PET-OMat-S (machine-learned potential) run on BeZnTe2 (Cm, no. 8) finished: atomic volume = 26.1 A^3/atom